Simulation summary

We ran r2SCAN meta-GGA on brittle cleavage along a (111) sheet of Si solutes occupying Cu lattice sites in cubic Cu [Fm-3m, no. 225] (1 Si per 4 primitive in-plane unit cells (planar density 4.52 × 10¹⁴ cm⁻²), electrically neutral cell, fracture plane between layers initially 2.06 Å apart) and found that its energy per unit area to pull the two half-crystals rigidly apart by 0.25 Å is 0.281 J/m^2, its energy per unit area to pull the two half-crystals rigidly apart by 0.45 Å is 0.680 J/m^2, its energy per unit area to pull the two half-crystals rigidly apart by 0.65 Å is 1.087 J/m^2, its energy per unit area to pull the two half-crystals rigidly apart by 0.9 Å is 1.530 J/m^2, its energy per unit area to pull the two half-crystals rigidly apart by 1.4 Å is 2.146 J/m^2 and its energy per unit area to pull the two half-crystals rigidly apart by 2.2 Å is 2.590 J/m^2.
We ran r2SCAN meta-GGA on brittle cleavage along a (111) sheet of Se solutes occupying Al lattice sites in cubic Al [Fm-3m, no. 225] (1 Se per 4 primitive in-plane unit cells (planar density 3.63 × 10¹⁴ cm⁻²), electrically neutral cell, fracture plane between layers initially 2.30 Å apart) and found that its energy per unit area to pull the two half-crystals rigidly apart by 0.25 Å is 0.089 J/m^2, its energy per unit area to pull the two half-crystals rigidly apart by 0.45 Å is 0.241 J/m^2, its energy per unit area to pull the two half-crystals rigidly apart by 0.5 Å is 0.281 J/m^2, its energy per unit area to pull the two half-crystals rigidly apart by 0.65 Å is 0.401 J/m^2, its energy per unit area to pull the two half-crystals rigidly apart by 0.9 Å is 0.583 J/m^2 and its energy per unit area to pull the two half-crystals rigidly apart by 1.4 Å is 0.854 J/m^2.
When (111) cleavage through a layer of interstitial Li in cubic Si [Fd-3m, no. 227] (1 Li per 4 primitive in-plane unit cells (planar density 1.95 × 10¹⁴ cm⁻²), electrically neutral cell, fracture plane between layers initially 2.36 Å apart) is calculated with r2SCAN meta-GGA, the energy per unit area to pull the two half-crystals rigidly apart by 2.2 Å is 2.625 J/m^2 and the unrelaxed cleavage energy at full separation is 2.857 J/m^2.
We ran r2SCAN meta-GGA on brittle cleavage along a (111) sheet of Ge solutes occupying Rh lattice sites in cubic Rh [Fm-3m, no. 225] (1 Ge per 4 primitive in-plane unit cells (planar density 4.0 × 10¹⁴ cm⁻²), electrically neutral cell, fracture plane between layers initially 2.19 Å apart) and found that its energy per unit area to pull the two half-crystals rigidly apart by 0.25 Å is 0.404 J/m^2, its energy per unit area to pull the two half-crystals rigidly apart by 0.45 Å is 0.997 J/m^2, its energy per unit area to pull the two half-crystals rigidly apart by 0.65 Å is 1.602 J/m^2, its energy per unit area to pull the two half-crystals rigidly apart by 0.9 Å is 2.259 J/m^2, its energy per unit area to pull the two half-crystals rigidly apart by 1.4 Å is 3.160 J/m^2 and its energy per unit area to pull the two half-crystals rigidly apart by 2.2 Å is 3.800 J/m^2.
When cleavage through a sheet of Cu on Fe sites in the (110) plane of Fe [Im-3m] (4.55 Cu per nm² or 1 per 4 primitive cells of the plane, neutral cell, cut between atomic planes 1.97 Å apart) is calculated with DFT (PBEsol), the energy per unit area to pull the two half-crystals rigidly apart by 2.2 Å is 4.923 J/m^2 and the unrelaxed cleavage energy at full separation is 5.396 J/m^2.